First-principles data

Within GGA-PBEsol, orthorhombic K4Na4O2ICl3 in No. 38 (remark: doubtful: it relaxed to a cell whose proportions differ from the given one's by over 8%) is found to have a ΔHf of -1.46 eV/atom.
Within GGA-PBEsol, the (110) surface of CsTlClBr in P4mm (13.7 Å film) is found to have an ionization potential of 5.22 eV.
Within GGA-PBEsol, orthorhombic Mo2Re(001) surface in No. 69 (film thickness 13.2 Å) is found to have an E_surf of 3.25 J m-2.
Within DFT-LDA, a neutral N self-interstitial in orthorhombic ScInGaN3 in No. 44 (-2.4% biaxial strain in the (001) plane ({001} in the parent tetragonal cell), 30-atom supercell, referenced to the pure elements) (remark: doubtful: it includes the strain energy of another functional's geometry) is found to have a ΔEf of 1.44 eV.